Compound	Space group	Functional	ε′(633 nm)	ε2 at 633 nm
La1 Pt4 Y1	F-43m, #216	r2SCAN	2.1	32
ScTiIn2	P4/mmm	r2SCAN	3.8	16
Pd3 Sb1 Te1	Pmc2_1, #26	r2SCAN	-4.4	20
Ca2 Cu1 N2 Ni1	Pmmm, #47	r2SCAN	5.4	4.6
Mg1 N1 Ti2 Zr1	P4/mmm, #123	r2SCAN	2.5	18
Ga8 Ir1 Y2	P4/mmm, #123	r2SCAN	-6.9	25
Pt1 Si3 Y2	P6/mmm, #191	r2SCAN	10	23
Ni2 Si1 Y2	C2/c, #15	r2SCAN	-2.7	18
La2ScAgO	P4/mmm	r2SCAN	-5.6	21
Al2 La8 Ni1	C2/m, #12	r2SCAN	-6.6	27
Bi2 Pd1 Pt1 Sr1	P2_1/m, #11	r²SCAN+rVV10	-4.1	11
Ca8 Cu2 Ni1	C2/m, #12	r²SCAN+rVV10	-8.7	6.8
Al6 Ga1 Zn2	C2/m, #12	r2SCAN	-56	22
H1 Po1 Rb1	Amm2, #38	r²SCAN+rVV10	-1.2	0.31
As1 Ba1 O1 Zn1	P-3m1, #164	r2SCAN	8.5	3.0
Mg2 Zn1	P6_222, #180	r2SCAN	-30	16